Simulation summary

We ran r²SCAN+D3(BJ)+SOC on eta-AuSn4 [Ccce] and found that its density of states within about 0.2 eV of the Fermi energy is 0.402 states/eV per atom.

When β-Al2TiO5 [Cmcm, no. 63] (+1.2% [010] uniaxial strain) is calculated with DFT (PBEsol), the E(ε) − E(0) is 1.242 meV/atom and the longitudinal stress in uniaxial tension (+) or compression (−) is 3.261 GPa.

When Ga5P4Sb [R3m, no. 160] (under an applied pressure of 3 GPa) is calculated with PET-MAD-S 1.6 (machine-learned potential), the lowest zone-center optical phonon frequency (negative if imaginary) is 42.88 1/cm.

We ran DFT (PBEsol) on intermetallic MgLa2Zn [P4/mmm, no. 123] and found that its lattice parameter a is 3.774 Å, its c is 7.680 Å, its mass density is 5.579 g/cm3 and its average nearest-neighbor distance is 3.235 Å.

We ran r2SCAN meta-GGA on CaTa2O6 [P-31m] and found that its calculated energy band gap is 4.70 eV. As measured, CaTa2O6 (phase not stated) has a band gap of 4.0 eV.

When the zinc mercury tungsten oxide ZnHgWO4 [Cc, no. 9] is calculated with MACE-MPA-0+D3(BJ) (machine-learned potential), the compression modulus is 50 GPa.

We ran r2SCAN meta-GGA on Y2Zr3Zn2 [R3m] and found that its enthalpy of formation is -0.18 eV per atom.

When PbBi2HfO6 [R3] is calculated with DFT (PBEsol), the orientationally averaged effective hole mass (harmonic average) is 1.018 m_e, the Voigt–Reuss–Hill shear modulus is 13.04 GPa, the isotropic Young's modulus in the Voigt–Reuss–Hill (VRH) scheme is 37.19 GPa, the elastic stiffness c11 is 150.2 GPa and the elastic stiffness c12 is 131.5 GPa.

When Mg2Zn2SSe3 [P3m1, no. 156] (+2% strain along [11-20], no Poisson relaxation) is calculated with HSE06 hybrid DFT, the calculated energy band gap is 2.59 eV.

When Sc2S2Te [Immm, no. 71] (+1.5% (100) biaxial strain) is calculated with HSE06 hybrid DFT, the calculated energy band gap is 1.53 eV.

We ran HSE06 hybrid DFT on intermetallic V2Ir3Sn [P4/mmm, no. 123] (remark: doubtful: the cell is unstable against strain in DFT) and found that its compression modulus is 263 GPa.

We ran HSE06 hybrid DFT on Al3PSb2 [Pmm2] and found that its calculated energy band gap is 1.04 eV.